crystal & space group & case & functional & remark & result \\
\hline
cubic O$_3$SrTi & - & Mg-for-Ti substitution & r²SCAN with HSE06 band edges & the host's gap is unsure; the carriers probably lie mostly on the host's atoms & E(0/-2) - E$_{VBM}$ 0.39 eV; E$_{CBM}$ - E(0/-2) 2.94 eV \\
interstitial selenium embedded within a suspended 2H-phase WSe$_2$ monolayer subjected to 2% equibiaxial compression & - & - & hybrid DFT (HSE06) & the same atoms are lower as another defect; such values missed their lab check & E(+2/+1) - E$_{VBM}$ -0.05 eV; E$_{CBM}$ - E(+2/+1) 2.20 eV; defect level ε(+2/+1) with respect to the vacuum level -5.45 eV; E(+1/0) - E$_{VBM}$ 0.80 eV; donor ionization energy (+1/0) 1.35 eV; defect level ε(+1/0) with respect to the vacuum level -4.60 eV \\
rhombohedral AlLaO$_3$ & - & interstitial Ti atom & hybrid DFT (HSE06) & a lower state may be missing; the guest may have taken a host atom's site; less sure for a partly filled d or f shell; r2SCAN misplaces the host's 4f levels; the host's gap may be too narrow; this method missed its lab check & E(+4/+2) - E$_{VBM}$ 3.16 eV; E$_{CBM}$ - E(+4/+2) 2.26 eV \\
diamond (C) & - & substitutional Ga, global-minimum configuration found for each charge state & DFT (r2SCAN) & one charge would lose its carrier to a band & E(+1/0) - E$_{VBM}$ -0.20 eV; pressure derivative of the (+1/0) level position above the valence-band maximum 0 meV/GPa; pressure derivative of the (+1/0) level depth below the conduction-band minimum 5 meV/GPa \\
interstitial Ru in a-SiOₓ with stoichiometry parameter x = 1.5 & - & most stable site in each amorphous cell, cell-averaged & DD-PBE0 on r²SCAN geometries & not checked against measurements; the glass is a bond-switching model & E(+2/+1) - E$_{VBM}$ 1.10 eV; E(+1/0) - E$_{VBM}$ 1.83 eV; acceptor ionization energy (0/-1) 4.02 eV \\
3C-SiC & F-43m & vacancy of C next to a vacancy of C, in its lowest form at each charge & hybrid DFT (HSE06) & not checked against measurements & E(+2/+1) - E$_{VBM}$ 1.41 eV; pressure derivative of the (+2/+1) level position above the valence-band maximum -4 meV/GPa; pressure derivative of the (+2/+1) level depth below the conduction-band minimum 2 meV/GPa \\
alpha-Al$_2$O$_3$ & R-3c, No. 167 & Br-for-O substitution, total magnetic moment 0 μB for q = +5 and 1 μB for q = +4 & DFT (r2SCAN) & it has rearranged away from the named sites; one charge is never the lowest (negative U); an unsure charge correction; this method missed its lab check & E(+5/+4) - E$_{VBM}$ 0.27 eV; E$_{CBM}$ - E(+5/+4) 6.88 eV \\
hexagonal InN & - & Sn-for-In substitution & DD-RSH-CAM + a hydrogenic model with r²SCAN's band mass & an unsure finite-size correction; this method missed its lab check & E(+1/0) - E$_{VBM}$ 0.68 eV; donor ionization energy (+1/0) 0.00 eV \\
orthorhombic N$_5$Ta$_3$ & - & interstitial W atom & hybrid DFT (HSE06) & a lower state may be missing; spin-orbit coupling matters here, and is left out; less sure for a partly filled d or f shell; an unsure finite-size correction; a charge may not be stable; this method missed its lab check & E(+6/+5) - E$_{VBM}$ 1.17 eV; E$_{CBM}$ - E(+6/+5) 1.10 eV \\
α-quartz SiO2 & P3221 & interstitial N & r²SCAN with HSE06 band edges & a lower state may be missing; an unsure finite-size correction; the host's gap may be too narrow & E(-1/-3) - E$_{VBM}$ 6.34 eV; E$_{CBM}$ - E(-1/-3) 1.46 eV \\
H atom adsorbed on the surface of a freestanding 1T-SnSe$_2$ monolayer & - & - & r²SCAN+rVV10 with spin–orbit coupling & a shallow level, mostly set by the cell's size; depends on the cell's size; such values missed their lab check & E(+1/0) - E$_{VBM}$ 0.75 eV; donor ionization energy (+1/0) 0.33 eV; defect level ε(+1/0) with respect to the vacuum level -5.55 eV \\
Hf adatom on a freestanding 2H-WS$_2$ monolayer & - & - & r²SCAN+rVV10 & the same atoms are lower as another defect; such values missed their lab check & E(+1/0) - E$_{VBM}$ 1.29 eV; donor ionization energy (+1/0) 0.69 eV; defect level ε(+1/0) with respect to the vacuum level -4.67 eV; acceptor ionization energy (0/-1) 2.17 eV; E$_{CBM}$ - E(0/-1) -0.20 eV; defect level ε(0/-1) with respect to the vacuum level -3.78 eV \\
baddeleyite (O$_2$Zr) & - & vacancy–Si defect pair (Vac$_\text{O}$–Si$_\text{Zr}$), global-minimum configuration found for each charge state & DD-r²SCAN & its two charges lie on unlike sites or axes; not checked against measurements & E(+2/0) - E$_{VBM}$ 4.53 eV; pressure derivative of the (+2/0) level position above the valence-band maximum 18 meV/GPa; pressure derivative of the (+2/0) level depth below the conduction-band minimum -16 meV/GPa \\
zinc-blende SiGe & F-43m & B on Si's site next to a vacancy of Ge, an ordered alloy, net spin 0 μB at charge -1 and 1 μB at charge -2 & DD-r²SCAN & the same atoms are lower as another defect; the spin is unsure; the pair isn't bound at some charges & E(-1/-2) - E$_{VBM}$ 0.93 eV; E$_{CBM}$ - E(-1/-2) 0.16 eV \\
bixbyite In$_2$O$_3$ & Ia-3, No. 206 & interstitial Ta atom & hybrid DFT (HSE06) & a lower state may be missing; spin-orbit coupling matters here, and is left out; may be too deep; less sure for a partly filled d or f shell; an unsure finite-size correction; the host's gap may be too narrow; a less sure level; this method missed its lab check & E(+5/+4) - E$_{VBM}$ 1.92 eV; E$_{CBM}$ - E(+5/+4) 0.69 eV \\
InAl7N8 & Cm & interstitial As, an ordered alloy & DD-RSH-CAM & a lower state may be missing; this method missed its lab check & E(+3/+1) - E$_{VBM}$ 2.07 eV; E$_{CBM}$ - E(+3/+1) 3.16 eV; E(+1/0) - E$_{VBM}$ 2.60 eV; donor ionization energy (+1/0) 2.62 eV \\
a vacancy of As beside a vacancy of As in free-standing monolayer arsenene (buckled honeycomb) & - & - & rev-vdW-DF2 & such values missed their lab check & E(-1/-2) - E$_{VBM}$ 2.46 eV; E$_{CBM}$ - E(-1/-2) -0.89 eV; defect level ε(-1/-2) with respect to the vacuum level -3.03 eV \\
interstitial oxygen in amorphous Ga$_2$O$_3$ & - & site that at defect charge 0 hosts a peroxo group, with two O–Ga bonds of 1.88 and 2.08 Å from one O and two of 1.88 and 2.01 Å from the other & DFT (r2SCAN) & a learned potential made the glass; not checked against measurements, and a related check on crystals missed; one site in one model & E(0/-2) - E$_{VBM}$ 0.81 eV \\
monoclinic HfO$_2$ & - & Rh-for-Hf substitution, total magnetic moment 0 μB for q = -1 and 1 μB for q = -2 & DFT (r2SCAN) & this method missed its lab check & E(-1/-2) - E$_{VBM}$ 3.49 eV; E$_{CBM}$ - E(-1/-2) 1.10 eV \\
diamond-cubic Ge & Fd-3m, No. 227 & substitutional Nb & hybrid DFT (HSE06) & an unsure finite-size correction; spin-orbit coupling matters here, and is left out; less sure for a partly filled d or f shell; this method missed its lab check & E(+1/0) - E$_{VBM}$ 0.16 eV; donor ionization energy (+1/0) 0.60 eV \\
tetragonal BaO$_3$Ti & - & P-for-Ba substitution & hybrid DFT (HSE06) & the perfect host is probably unstable at 0 K; the host's gap is unsure & E(+3/+1) - E$_{VBM}$ 2.06 eV; E$_{CBM}$ - E(+3/+1) 1.31 eV \\
3C-GaP & - & antisite P on the Ga sublattice, global-minimum configuration found for each charge state & DFT (r2SCAN) & not checked against measurements & E(+2/+1) - E$_{VBM}$ 0.76 eV; pressure derivative of the (+2/+1) level position above the valence-band maximum 13 meV/GPa; pressure derivative of the (+2/+1) level depth below the conduction-band minimum -32 meV/GPa \\
Ge substituting for Mo in free-standing monolayer 2H-MoSe$_2$ & - & - & rev-vdW-DF2 & such values missed their lab check & E(+1/0) - E$_{VBM}$ -0.05 eV; donor ionization energy (+1/0) 1.54 eV; defect level ε(+1/0) with respect to the vacuum level -5.58 eV; acceptor ionization energy (0/-1) 0.79 eV; E$_{CBM}$ - E(0/-1) 0.71 eV; defect level ε(0/-1) with respect to the vacuum level -4.75 eV \\
Ti_Hf in free-standing monolayer 1T-HfS$_2$ & - & - & r²SCAN+rVV10 with spin–orbit coupling & such values missed their lab check & E(+2/0) - E$_{VBM}$ -0.63 eV; E$_{CBM}$ - E(+2/0) 2.19 eV; defect level ε(+2/0) with respect to the vacuum level -7.27 eV; acceptor ionization energy (0/-1) 1.45 eV; E$_{CBM}$ - E(0/-1) 0.11 eV; defect level ε(0/-1) with respect to the vacuum level -5.19 eV \\